Simulation summary

BEEF-vdW against the same structure predicts that ThNH in R-3m (compare: structure) has a ΔE(BEEF-vdW) vs. the trial's reported lower-lying structure of 18 meV atom⁻¹. BEEF-vdW against the same structure predicts that CsCl-type OsSi (compare: structure) has a ΔE(BEEF-vdW) vs. the trial's reported lower-lying structure of 15 meV atom⁻¹.